{"formula": "ordered W0.5Mo0.5", "sg": "Cmmm", "xc": "RPBE", "adsorption energy of O by RPBE [eV]": -1.61, "adsorption energy of C by RPBE [eV]": 1.12, "adsorption energy of C less that of O by RPBE [eV]": 2.73}
{"formula": "zinc-blende indium bismuthide", "case": "(110) facet", "xc": "RPBE", "remark": "relaxed again to a volume 11% larger than its try's", "adsorption energy of O by RPBE [eV]": 1.13, "adsorption energy of CO by RPBE [eV]": -0.03, "adsorption energy of O less that of CO by RPBE [eV]": 1.16}
{"formula": "GaSm2Ge", "sg": "P21/m", "case": "(10-1) facet", "xc": "RPBE", "adsorption energy of O by RPBE [eV]": -1.22, "adsorption energy of CO by RPBE [eV]": -0.85, "adsorption energy of O less that of CO by RPBE [eV]": -0.37}
{"formula": "Sc5AsSe4", "sg": "Immm", "case": "(010) facet", "xc": "RPBE", "adsorption energy of O by RPBE [eV]": -0.64}
{"formula": "Nb2GeC MAX phase", "sg": "P63/mmc", "case": "(0001) surface, slab: large", "xc": "RPBE", "adsorption energy of O by RPBE [eV]": -2.148}
{"formula": "Sm2Pd4Ga3", "sg": "Cmce", "case": "(010) surface", "xc": "RPBE", "adsorption energy of O by RPBE [eV]": -2.14, "adsorption energy of OH by RPBE [eV]": -1.90, "adsorption energy of O less that of OH by RPBE [eV]": -0.24}
{"formula": "Al3ZnZr2", "sg": "R-3m", "xc": "RPBE", "remark": "−2.39 eV on another face", "adsorption energy of O by RPBE [eV]": -2.08}
{"formula": "Pd4Te", "sg": "Fdd2", "xc": "RPBE", "remark": "+1.56 eV on another face", "adsorption energy of O by RPBE [eV]": 2.00}